Calculated properties

DFT-r2SCAN predicts that NdCu3Ni4O12 (R-3) (remark: the crystal is unstable) has an energy cost of O2 loss of -2.28 eV per molecule.

r²SCAN+U gives WAs2O7 (P1) (remark: the crystal is unstable) an energy cost of O2 loss of 2.05 eV per molecule.